According to PET-OMAD-S (machine-learned potential), Si5Ge6C (space group Pm, no. 6) (at a pressure of 6 GPa) has a volume of 18.3 Å³ per atom.

At the HSE06 hybrid DFT level, CaIrNi (space group Imma, no. 74) shows a calculated band gap of 0.00 eV.

According to HSE06 hybrid DFT, Sc3Ag3ReSe8 (space group R-3m, no. 166) (remark: doubtful: it includes the strain energy of another functional's geometry) has an energy of formation of -1.02 eV per atom.

At the LDA+U level, BaAl2Hf2O8 (space group P-3, no. 147) shows a hole mass (harmonic mean over directions) of 4.630 m_e.